crystal  system  functional  remark  result
(0001) surface of β-Si3N4 with NH2 and NH coverages of 6.0 and 6.0 nm⁻²  surface N atom (bonded to 2 H and Si, and to Si of the adsorbate; level with the adsorbate-free surface's top heavy atom) beside intact adsorbed SiF4, surface coverage 0.67 nm⁻²  HSE06 ΔSCF on r2SCAN+rVV10 geometries  its lab check passed, but had no case like this  N 1s BE (vs. E_vac of the adsorbate-free surface, one-point calibration to experiment) 403.96 eV; N 1s core-level shift with respect to the substrate line 3.52 eV
bare Si(100) p(2×2) surface with tilted dimers  N atom (bonded to 2 C and Zr, and to Si of the surface; one of 2 alike) of intact adsorbed ZrCp(NMe2)3, surface coverage 0.85 nm⁻²  PBEsol ΔSCF on r2SCAN+rVV10 geometries  its lab check passed, but had no case like this; partly dissociated, with a bond stretched by over 18%  N 1s BE (vs. E_vac of the adsorbate-free surface, one-point calibration to experiment) 404.39 eV
clean NiAl(110)  N atom (bonded to 2 C, and to Al of the surface) of intact adsorbed pyridine, surface coverage 1.08 nm⁻²  r2SCAN ΔSCF on r2SCAN+rVV10 geometries  its lab check passed, but had no case like this  nitrogen 1s electron binding energy below the Fermi level after calibration against a single experimental peak 399.37 eV
pristine Al(111)  N atom (in C2H6N; bonded to 2 C, and to Al of the surface) of the adsorbed product of the step SiMe3(NMe2) → SiMe3* + NMe2*, surface coverage 0.91 nm⁻²  RPBE ΔSCF on r2SCAN+rVV10 geometries  its lab check passed, but had no case like this; the product may have lower forms  nitrogen 1s electron binding energy below the Fermi level after calibration against a single experimental peak 397.45 eV
clean AlN(10-10)  surface N atom (bonded to 3 Al, and to Si of the adsorbate; 0.1 Å above the adsorbate-free surface's top heavy atom) beside reacted SiF4 (split into F3Si (on Al and N) and F (on Al)), surface coverage 1.08 nm⁻²  r2SCAN ΔSCF on r2SCAN+rVV10 geometries  its lab check passed, but had no case like this; other products may be lower  N 1s BE (vs. E_vac of the adsorbate-free surface, one-point calibration to experiment) 402.58 eV; N 1s core-level shift with respect to the substrate line 1.47 eV; initial-state term of ΔE_B(N 1s) relative to the substrate line 0.93 eV; N 1s core-level shift from the substrate line (final-state part only) 0.54 eV
(101) surface of α-cristobalite SiO2 with a single-silanol density of 4.9 nm⁻²  N atom (in C8H19N2OW; bonded to C and W; one of 2 alike) of the adsorbed product of the step O-W(NtBu)2(NMe2)* + H2O → O-W(NtBu)2(OH)* + HNMe2 (earlier: W(NtBu)2(NMe2)2 binds at O-H and loses NMe2 as HNMe2), surface coverage 0.61 nm⁻²  HSE06 ΔSCF on r2SCAN+rVV10 geometries  its lab check passed, but had no case like this; the product may have lower forms  N 1s BE (vs. E_vac of the adsorbate-free surface, one-point calibration to experiment) 402.79 eV
pristine Ru(0001)  N atom (in C8H20N2Si; bonded to 2 C and Si, and to Ru of the surface) of reacted SiH2(NEt2)2 (split into C8H20N2Si (on Ru) and 2 × H (on Ru)), surface coverage 0.63 nm⁻²  r2SCAN ΔSCF on r2SCAN+rVV10 geometries  its lab check passed, but had no case like this; other products may be lower  nitrogen 1s electron binding energy below the Fermi level after calibration against a single experimental peak 398.80 eV
bare Cu(111)  N atom (bonded to H, and to 3 Cu of the surface) of intact adsorbed NH, coverage 1.14 per nm²  PBEsol ΔSCF on r2SCAN+rVV10 geometries  -  nitrogen 1s electron binding energy below the Fermi level after calibration against a single experimental peak 396.64 eV
clean GaN(10-10)  surface N atom (bonded to 3 Ga, and to Hf of the adsorbate; 0.2 Å above the adsorbate-free surface's top heavy atom) beside the adsorbed product of the step Hf(NMe2)4 → Hf(NMe2)3* + NMe2*, surface coverage 1.01 nm⁻²  HSE06 ΔSCF on r2SCAN+rVV10 geometries  its lab check passed, but had no case like this; the product may have lower forms  N 1s BE (vs. E_vac of the adsorbate-free surface, one-point calibration to experiment) 402.04 eV; N 1s core-level shift with respect to the substrate line 0.25 eV
bare cubic TaN(100), distorted  N atom (in H4NSi2; bonded to 2 Si, and to Ta of the surface) of reacted trisilylamine (split into SiH2 (on N and Ta), 3 × H (on Ta) and H4NSi2 (on N and Ta)), coverage 0.65 per nm²  r2SCAN ΔSCF on r2SCAN+rVV10 geometries  its lab check passed, but had no case like this; the thin slab distorts; the surface is metastable, as it has a lower form; the slab is probably too thin, so it may be 0.4 eV off; other products may be lower  nitrogen 1s electron binding energy below the Fermi level after calibration against a single experimental peak 397.07 eV; N 1s core-level shift with respect to the substrate line -1.36 eV; initial-state term of ΔE_B(N 1s) relative to the substrate line -2.33 eV; N 1s core-level shift from the substrate line (final-state part only) 0.97 eV
amorphous HfO2 sandwiched between TiN(001) electrodes with 5.2 additional O atoms/nm²  N atom (bonded to 1 N at 1.34 Å and 3 Ti at 1.95 to 2.03 Å; 2.7 Å from the defect's centre; in the electrode's outer plane) at interstitial O (2.3 Å into the electrode from the electrode's outer plane) in a stack  PBEsol ΔSCF on r2SCAN geometries  atoms' shifts narrowly missed their lab check; one small model of the interface; the stack has a lower, rebuilt form; includes a wider rearrangement of the stack  N 1s CEBE (zero at E_F, scale calibrated to one measured line) 397.54 eV; N 1s BE shift vs. the mean BE inside the defect-free electrode 0.04 eV; initial-state component of the N 1s binding-energy shift, referenced to the average peak position inside the electrode in the defect-free structure -0.24 eV; final-state contribution to the N 1s core-level shift relative to the mean line inside the electrode without the defect 0.28 eV
(110) surface of molybdenum with a 2×1 superstructure of oxygen in threefold hollows at half-monolayer coverage  N atom (in C2H6N; bonded to 2 C, and to 2 Mo of the surface) of reacted Ta(NMe2)5 (split into C8H24N4Ta (on Mo and O) and C2H6N (on Mo)), surface coverage 0.89 nm⁻²  r2SCAN ΔSCF on r2SCAN+rVV10 geometries  its lab check passed, but had no case like this; other products may be lower  nitrogen 1s electron binding energy below the Fermi level after calibration against a single experimental peak 398.34 eV
pristine W(110)  N atom (in C6H17N3Si; bonded to 2 C and Si, and to W of the surface; N-C 1.47 Å, N-Si 1.92 Å, N-surface W 2.20 Å) of reacted SiH(NMe2)3 (split into C6H18N3Si (on W) and H (on W)), surface coverage 0.88 nm⁻²  r2SCAN ΔSCF on r2SCAN+rVV10 geometries  its lab check passed, but had no case like this; other products may be lower  nitrogen 1s electron binding energy below the Fermi level after calibration against a single experimental peak 399.06 eV
clean RuAl(110)  N atom (bonded to O, and to Ru of the surface) of intact adsorbed NO, surface coverage 1.00 nm⁻²  r2SCAN ΔSCF on r2SCAN+rVV10 geometries  its lab check passed, but had no case like this; at best metastable, as a reacted form is lower  nitrogen 1s electron binding energy below the Fermi level after calibration against a single experimental peak 400.37 eV
amorphous HfO2 bearing 6.7 OH groups per square nanometer  N atom (bonded to 2 C and Zr, and to Hf of the surface) of intact adsorbed Zr(NMe2)4, surface coverage 0.84 nm⁻²  PBEsol ΔSCF on r2SCAN+rVV10 geometries  its lab check passed, but had no case like this; one small patch, and a learned potential made the glass; at best metastable, as a reacted form is lower; a bond of the surface opens  N 1s BE (vs. E_vac of the adsorbate-free surface, one-point calibration to experiment) 402.93 eV
hydroxylated α-Al2O3(0001) termination with 15.3 μ-OH/nm²  N atom (in C4H13N2Si; bonded to 2 C and Si; accepting an H bond from O; one of 2 alike) of the adsorbed product of the step O-H* + SiH(NMe2)3 → O-SiH(NMe2)2* + HNMe2, surface coverage 0.73 nm⁻²  PBEsol ΔSCF on r2SCAN+rVV10 geometries  its lab check passed, but had no case like this; the product may have lower forms  N 1s BE (vs. E_vac of the adsorbate-free surface, one-point calibration to experiment) 403.23 eV
amorphous SiO2 sandwiched between TiN(001) electrodes with 1.7 additional O atoms/nm²  N atom (bonded to 5 Ti at 2.10 to 2.20 Å; in the electrode's outer plane) in a stack  PBEsol ΔSCF on r2SCAN geometries  atoms' shifts narrowly missed their lab check; one small model of the interface  N 1s CEBE (zero at E_F, scale calibrated to one measured line) 396.83 eV; N 1s core-level shift relative to the mean binding energy inside the electrode -0.61 eV; N 1s core-level shift in the initial-state approximation, referenced to the mean line inside the electrode -0.47 eV; core-hole screening contribution to the N 1s binding energy shift from the average line position inside the electrode -0.14 eV
bare TiN(100)  N atom (bonded to 2 C and Si, and to Ti of the surface) of intact adsorbed SiMe3(NMe2), coverage 0.86 per nm²  r2SCAN ΔSCF on r2SCAN+rVV10 geometries  its lab check passed, but had no case like this; the hole is probably overscreened in this small cell  nitrogen 1s electron binding energy below the Fermi level after calibration against a single experimental peak 400.62 eV; N 1s core-level shift with respect to the substrate line 3.40 eV; N 1s core-level shift from the substrate line (final-state part only) 1.74 eV
gaseous (N,N'-diisopropylacetamidinato)copper dimer ([Cu(iPr-amd)]2)  N atom (bonded to 2 C and Cu; one of 4 alike), isolated, in vacuum  HSE06 ΔSCF on r2SCAN+rVV10 geometries  its lab check passed, but lacked some of these elements  N 1s photoelectron peak position on a vacuum-referenced binding-energy scale calibrated with one experimental line 402.96 eV; nitrogen 1s core-electron binding energy shift (ΔCEBE) from N bonded to 3 H in gaseous NH3 -2.56 eV
amorphous InGaZnO4 with 6.9 OH per nm²  N atom (in C6H18HfN3; bonded to 2 C and Hf, and to Ga of the surface) of the adsorbed product of the step O-H* + Hf(NMe2)4 → O-Hf(NMe2)3* + HNMe2, coverage 0.86 per nm²  PBEsol ΔSCF on r2SCAN+rVV10 geometries  its lab check passed, but had no case like this; one small patch, and a learned potential made the glass; the surface is metastable, as it has a lower form; the product may have lower forms  N 1s BE (vs. E_vac of the adsorbate-free surface, one-point calibration to experiment) 403.51 eV
clean Si-Co-Si trilayer-terminated CoSi2(111)  N atom (in C6H18N3Si; bonded to 2 C and Si) of reacted SiH(NMe2)3 (split into C6H18N3Si (on Co and Si) and H (on Co)), surface coverage 0.91 nm⁻²  r2SCAN ΔSCF on r2SCAN+rVV10 geometries  its lab check passed, but had no case like this; other products may be lower; the hole is probably overscreened in this small cell  nitrogen 1s electron binding energy below the Fermi level after calibration against a single experimental peak 398.95 eV
pristine Rh(111)  N atom (in C4H13NSi2; bonded to H and 2 Si, and to Rh of the surface) of reacted SiMe3(NHSiMe3) (split into C4H13NSi2 (on Rh) and 2 × CH3 (on Rh)), surface coverage 1.01 nm⁻²  PBEsol ΔSCF on r2SCAN+rVV10 geometries  its lab check passed, but had no case like this; other products may be lower  nitrogen 1s electron binding energy below the Fermi level after calibration against a single experimental peak 398.14 eV